Simulation summary

cubic Y2O3 (space group Ia-3), Si on Y's site, charge -1, on the Y site with 6 O at 2.25 to 2.33 Å, atom: Y with 6 O at 2.25 to 2.47 Å and 1 Si at 2.90 Å, 2.9 Å from the defect by PBEsol ΔSCF on r2SCAN geometries (remark: such values missed their lab check, which had only other elements) → Y 3d core-level shift relative to the same site in the perfect crystal -0.54 eV, Y 3d BE shift referenced to the mean over Y sites in the pristine host -0.46 eV
Y2O3 on SiO2 (both amorphous), Y atom (bonded to 8 O at 2.11 to 2.94 Å; 0.5 Å into the amorphous Y2O3 from the interface) in a stack by r2SCAN ΔSCF on HSE06 geometries (remark: atoms' shifts narrowly missed their lab check; one small model of the interface) → yttrium 3d binding energy minus its average over the interior of the amorphous Y2O3 layer 0.71 eV